Simulation summary

Q: What does HSE give for orthorhombic BiAg4In2Sb [Amm2]?
A: The computed bandgap energy is 0.00 eV.

Task: estimate the HSE result for the (110) surface of Hf2Au3 [I4/mmm] (7.3 Å film).
Answer: computed bandgap energy 0.00 eV